Calculated properties

Within a mean-field microkinetic model on optB88-vdW//rev-vdW-DF2 (worse than guessing on published processes), the thermal ALD recipe for Pt on Pt(111) (Pt(acac)2 dose, purge, NH3 dose, purge) (doses: 10 Pa for 2 s then 100 Pa for 10 s, with 5 s purges, acac: acetylacetonate) (remark: this model missed its lab check; the model has no sink for the precursor's carbon, so any that stays limits growth; unlimited, CVD-like growth from an endless supply of gas, with solid C favoured) is found to have a net growth per cycle (GPC) of Pt at 400 °C of 4.4 atoms/nm².